Within RPBE, Cd3HgZn2S6 (Cm) (+2.4% uniaxial strain along [100], other dimensions held) is found to have an electron effective mass m* of 0.14 m_e.

VGeSi (I4mm) (on the lattice of WGeSi) was studied in DFT-PBE, where its density of states N(E) averaged over approximately EF ± 0.2 eV equals 0.445 states/eV per atom and its average band velocity magnitude at EF equals 4.773 10⁵ m/s.

Within rSCAN, HgSiNP (P3m1) (-0.75% [11-20] uniaxial strain) is found to have an atomic volume of 17 Å^3/atom.

Within HSE06@PBE, cesium tin sulfide (Cs4SnS4) (P-43m) ((001) in-plane biaxial strain of +3.6%, no out-of-plane cell relaxation) is found to have a computed VBM–CBM gap of 3.3 eV.